First-principles data

1. CaYB2S6 in #148, at a pressure of 2 GPa: r2SCAN meta-GGA change in volume -3.815 %
2. Fe13Ge3 in #221, +0.75% (001) biaxial strain: DFT (PBEsol) magnetic moment 1.55 μB per atom